{"compound": "α-gallium nitride", "system": "Au interstitial (Au(i)), charge 0, spin 1/2, about C1 symmetry, nucleus: Ga with 4 N at 1.93 to 1.96 Å, 3.46 Å from the atom with the most spin", "method": "DFT-HSE06", "remark": "the isotropic part lacks core polarization", "Fermi contact term for ⁶⁹Ga [MHz]": 91.9, "axial hyperfine coupling constant b of ⁶⁹Ga (with A∥ = a + 2b) [MHz]": 4.34}